crystal	system	method	remark	result
hydroxylated α-Al2O3(0001), with 15.3 bridging OH per nm²	surface O atom (bonded to 2 Al, and to Al of the adsorbate; level with the adsorbate-free surface's top heavy atom) beside the adsorbed product of the step O-H* + AlMe2(OiPr) → O-AlMe(OiPr)* + CH4, coverage 0.73 per nm²	PBEsol ΔSCF on r2SCAN+rVV10 geometries	its lab check passed, but had no case like this; the product may have lower forms	O 1s BE (vs. E_vac of the adsorbate-free surface, one-point calibration to experiment) 534.01 eV; XPS chemical shift of O 1s from the substrate component -0.33 eV
hydroxylated m-HfO₂(-111) termination (per nm²: 2.3 terminal OH, 2.3 μ-OH, 2.3 H₂O)	surface O atom (bonded to H and Hf, and to Zn of the adsorbate; 0.2 Å below the adsorbate-free surface's top heavy atom) beside the adsorbed product of the step O-H* + ZnEt2 → O-ZnEt* + C2H6, adsorbate coverage of 0.76 per nm²	r2SCAN ΔSCF on r2SCAN+rVV10 geometries	its lab check passed, but had no case like this; the product may have lower forms	O 1s BE (vs. E_vac of the adsorbate-free surface, one-point calibration to experiment) 536.32 eV; XPS chemical shift of O 1s from the substrate component 1.58 eV; initial-state component of the O 1s binding energy shift with respect to the substrate line 0.58 eV; relaxation contribution to the O 1s chemical shift with respect to the substrate peak 1.00 eV
amorphous InGaZnO₄ with a surface OH density of 6.9 nm⁻²	surface O atom (bonded to Ga and In, and to Ta of the adsorbate; 0.6 Å below the adsorbate-free surface's top heavy atom) beside the adsorbed product of the step O-H* + O-Ta(NMe2)4* → (O)2Ta(NMe2)3* + HNMe2 (earlier: Ta(NMe2)5 binds at O-H and loses NMe2 as HNMe2), adsorbate coverage of 0.86 per nm²	r2SCAN ΔSCF on r2SCAN+rVV10 geometries	its lab check passed, but had no case like this; one small patch, and a learned potential made the glass; the surface is metastable, as it has a lower form; the product may have lower forms	O 1s BE (vs. E_vac of the adsorbate-free surface, one-point calibration to experiment) 535.51 eV; XPS chemical shift of O 1s from the substrate component 0.96 eV; initial-state component of the O 1s binding energy shift with respect to the substrate line 0.83 eV; relaxation contribution to the O 1s chemical shift with respect to the substrate peak 0.13 eV
α-cristobalite SiO2(101) with 4.9 single silanols per nm²	O atom (in CHCuO2; bonded to C and Cu; one of 2 alike) of the adsorbed product of the step O-Cu(hfac)* + HCOOH → O-Cu(O2CH)* + Hhfac (earlier: Cu(hfac)2 binds at O-H and loses hfac as Hhfac), coverage 0.61 per nm²	PBEsol ΔSCF on r2SCAN+rVV10 geometries	its lab check passed, but had no case like this; the product may have lower forms	O 1s BE (vs. E_vac of the adsorbate-free surface, one-point calibration to experiment) 537.89 eV; XPS chemical shift of O 1s from the substrate component -0.05 eV
hydroxylated hexagonal La₂O₃(0001) (10.0 OH/nm²)	O atom (in CHO2; bonded to C; accepting an H bond from O) of reacted HCOOH (split into CHO2 (on La) and H (on O)), adsorbate coverage of 0.83 per nm²	r2SCAN ΔSCF on r2SCAN+rVV10 geometries	its lab check passed, but had no case like this; one of several forms of this termination; the surface is metastable, as it has a lower form; other products may be lower; a little less sure, as it converged slowly	O 1s BE (vs. E_vac of the adsorbate-free surface, one-point calibration to experiment) 535.15 eV
p(2×2)-O/Ir(111) (0.25 ML, fcc hollow)	surface O atom (bonded to 3 Ir, and to Al of the adsorbate; 0.1 Å above the adsorbate-free surface's top heavy atom) beside intact adsorbed Al(NMe2)3, adsorbate coverage of 0.98 per nm²	PBEsol ΔSCF on r2SCAN+rVV10 geometries	its lab check passed, but had no case like this	O 1s core-level binding energy relative to EF (calibrated against one experimental peak) 531.02 eV
hydroxylated monoclinic ZrO2(001), with 7.5 bridging OH per nm²	surface O atom (bonded to H and 2 Zr; accepting an H bond from O, donating an H bond to O; 0.2 Å below the adsorbate-free surface's top heavy atom) beside reacted acetic acid (split into C2H3O2 (on Zr) and H (on O)), coverage 0.93 per nm²	r2SCAN ΔSCF on r2SCAN+rVV10 geometries	its lab check passed, but had no case like this; other products may be lower	O 1s BE (vs. E_vac of the adsorbate-free surface, one-point calibration to experiment) 536.16 eV; XPS chemical shift of O 1s from the substrate component 1.14 eV; initial-state component of the O 1s binding energy shift with respect to the substrate line 0.32 eV; relaxation contribution to the O 1s chemical shift with respect to the substrate peak 0.82 eV
(001)-oriented anatase TiO₂ after surface hydroxylation (4.7 × 10¹⁴ terminal OH groups/cm²)	surface O atom (bonded to Ti, and to Ta of the adsorbate; accepting an H bond from O; 0.1 Å above the adsorbate-free surface's top heavy atom) beside the adsorbed product of the step O-H* + Ta(NMe2)5 → O-Ta(NMe2)4* + HNMe2, adsorbate coverage of 0.78 per nm²	PBEsol ΔSCF on r2SCAN+rVV10 geometries	its lab check passed, but had no case like this; the real surface's full reconstruction is left out; the product may have lower forms	O 1s BE (vs. E_vac of the adsorbate-free surface, one-point calibration to experiment) 535.58 eV; XPS chemical shift of O 1s from the substrate component -0.11 eV